First-principles data

wurtzite AlN co-doped with Zn (16.7% of cation sites) and Zr (16.7% of cation sites), (0001) film, in-plane biaxial strain -3%, a single quasi-random Al32Zn8Zr8N48 configuration | r²SCAN+rVV10 | average Z*_Born(Al) for directions perpendicular to c 2.64 e | Z*_33(Al), mean, with axis 3 along c 2.74 e | average Z*_Born(Zn) for directions perpendicular to c 1.75 e | Z*_33(Zn), mean, with axis 3 along c 1.94 e | average Z*_Born(Zr) for directions perpendicular to c 4.02 e | Z*_33(Zr), mean, with axis 3 along c 4.21 e
vacancy-compensated Al-doped Hf0.5Zr0.5O2 (monoclinic, P21/c) with 6.25% Al on cation sites and 1.56% vacancies on O sites, +1% biaxial strain relative to the polar phase's (001) plane, lowest-energy orientation for this phase, one Hf15Zr15Al2O63 SQS cell | r²SCAN+rVV10 | average Born effective charge of Al 3.33 e | average Born effective charge of Hf 5.12 e | average Born effective charge of Zr 5.22 e | average Born effective charge of O -2.57 e
wurtzite AlN co-doped with Zn (16.7% of cation sites) and Ta (8.33% of cation sites), stress-free, Al36Zn8Ta4N48 SQS supercell, one configuration | r²SCAN+rVV10 | average Z*_Born(Al) for directions perpendicular to c 2.62 e | Z*_33(Al), mean, with axis 3 along c 2.75 e | average Z*_Born(Zn) for directions perpendicular to c 1.81 e | Z*_33(Zn), mean, with axis 3 along c 1.99 e | average Z*_Born(Ta) for directions perpendicular to c 3.70 e | Z*_33(Ta), mean, with axis 3 along c 4.40 e
wurtzite AlN co-doped with Zn (8.33% of cation sites) and Hf (8.33% of cation sites), stress-free, Al40Zn4Hf4N48 SQS supercell, one configuration | r²SCAN+rVV10 | average Z*_Born(Al) for directions perpendicular to c 2.58 e | Z*_33(Al), mean, with axis 3 along c 2.73 e | average Z*_Born(Zn) for directions perpendicular to c 1.80 e | Z*_33(Zn), mean, with axis 3 along c 1.98 e | average Z*_Born(Hf) for directions perpendicular to c 3.51 e | Z*_33(Hf), mean, with axis 3 along c 4.19 e
polar orthorhombic (Pca2_1) HfO2, Al on 6.25% of cation sites, compensating O vacancies on 1.56% of O sites, uncompensated O vacancies on 3.12% of O sites, stress-free, Hf30Al2O61 SQS supercell, one configuration | r²SCAN+rVV10 | average Born effective charge of Al 3.35 e | average Born effective charge of Hf 5.05 e | average Born effective charge of O -2.59 e
wurtzite AlN co-doped with Mg (12.5% of cation sites) and Hf (12.5% of cation sites), stress-free, Al36Mg6Hf6N48 SQS supercell, one configuration | r²SCAN+rVV10 | average Z*_Born(Al) for directions perpendicular to c 2.59 e | Z*_33(Al), mean, with axis 3 along c 2.74 e | average Z*_Born(Hf) for directions perpendicular to c 3.50 e | Z*_33(Hf), mean, with axis 3 along c 4.03 e | average Z*_Born(Mg) for directions perpendicular to c 1.82 e | Z*_33(Mg), mean, with axis 3 along c 2.03 e
monoclinic (P21/c) ZrO2 with Al on 6.25% of the cation sites and compensating vacancies on 1.56% of the O sites, clamped to the polar phase's (001) plane at -3% biaxial strain, in its own lowest orientation, one quasi-random Zr30Al2O63 cell | r²SCAN+rVV10 | average Born effective charge of Al 3.36 e | average Born effective charge of Zr 5.26 e | average Born effective charge of O -2.61 e
polar orthorhombic (Pca2_1) ZrO2, Al on 3.12% of cation sites, Sc on 3.12% of cation sites, compensating O vacancies on 1.56% of O sites, stress-free, Zr30AlScO63 SQS supercell, one configuration | r²SCAN+rVV10 | average Born effective charge of Al 3.34 e | average Born effective charge of Zr 5.34 e | average Born effective charge of Sc 4.02 e | average Born effective charge of O -2.66 e